Calculated properties

uncovered Cu(111) surface, reaction CoCp(CO)2 → Co(C5H5)(CO)* + CO* (dissociative adsorption), 0.88 nm² cell
functional: r2SCAN+rVV10
remark: a structure isn't fully relaxed
Co-C distance at the transition state (a bond that the reaction breaks): 2.42 Å
lower bound on the transition state's imaginary frequency: 211 cm-1